Simulation summary

## NaVNiAs$_2$ (space group No. 119)
PBEsol+SOC results
computed band gap: 0.00 eV